Calculated properties

| compound | symmetry | functional | atomic volume [Å³/atom] |
|---|---|---|---|
| monoclinic Hf3ZrCo4Zn4 | No. 8 | PET-OMat-S (machine-learned potential) | 15.2 |
| hexagonal Pd6InSb | No. 187 | PBEsol | 15.7 |